Formula & Space group & Method & Remark & Electronic density of states near the Fermi level (within about 0.2 eV) [states/eV per atom] & GH [GPa] & VRH-averaged elastic modulus E [GPa] & Voigt-Reuss-Hill Poisson ratio ν_VRH \\
\hline
Hg3Bi2I2 & P-1 & rVV10 & doubtful: it relaxed to a cell whose proportions differ from the given one's by over 8% & 0.074 & 5.83 & 15.94 & 0.366 \\